Compound, Space group, Case, Functional, Remark, Calculated band gap E_g [eV], experimental value
Au₅CuSn₆ intermetallic, "P3̄m1, trigonal", -0.8% biaxial strain in the (0001) plane, PBE+D3, -, 0.00, -
lead zirconium titanium oxide Pb₂ZrTiO₆, "I4mm, tetragonal", -0.75% biaxial strain in the (001) plane, PBEsol0, -, 4.00, -
Sb₂SeTe₂, -, "two-dimensional crystal, -0.8% biaxial strain in its plane", HSE06@PBE, -, 1.18, -
zirconium hafnium oxide ZrHfO₄, "P2₁/c, monoclinic", -2.25% uniaxial strain along [001], DFT-r2SCAN, -, 4.26, -
hexagonal La₂O₃, "P3̄m1, trigonal", -1.5% biaxial strain in the (0001) plane, HSE06@PBE, -, 5.78, unstrained La2O3 (P-3m1): band gap 5.5 eV
GeSiTaTi, "Pmmn, orthorhombic", "+2.4% biaxial strain in the (100) plane, other dimensions held", revPBE, -, 0.00, -
strontium lead chloride SrPbCl₄, "P4/nmm, tetragonal", -, LAK, -, 3.88, -
Be5Sc, P6/mmm, -, vdW-DF-cx, -, 0.00, -
indium gallium nitride InGa₅N₆, "Cm, monoclinic", +1% biaxial strain in the (001) plane, HSE06@PBE, -, 2.15, -
calcite-type FeBO3, R-3c, -, DFT-PBE, not the ground state; doubtful: so small a gap may close between the k-points, 0.09, -
ruthenium vanadium oxide RuVO₄, "P2₁/c, monoclinic", on the lattice of RuNbO4, LAK, -, 0.00, -
titanium iridium silicide Ti₃IrSi₄, "Pm, monoclinic", +0.8% biaxial strain in the (001) plane, DFT-r2SCAN, -, 0.00, -
anatase O₂Ti, "I4₁/amd, tetragonal", -1.2% biaxial strain in the (001) plane, DFT-PBEsol, -, 2.23, "unstrained O2Ti (anatase, I41/amd): band gap 3.23 eV"
hafnium zirconium niobium oxide HfZrNb₂O₈, "Cm, monoclinic", -, RPBE, -, 0.00, -
Cu₃PS₂Se₂, "C2, monoclinic", +6.75% shear strain between [100] and [010], DFT-r2SCAN, -, 0.64, -
CsNaCl2, Cmcm, -, PBE0@PBE, -, 6.87, -